rev-vdW-DF2 gives atomic H adsorbed on Si-terminated IrSi(011) (axes b < a < c) precovered with 5.1 F per nm² (1.57 nm² cell) a nearest-neighbour H_ads–Ir_surf distance of 1.60 Å.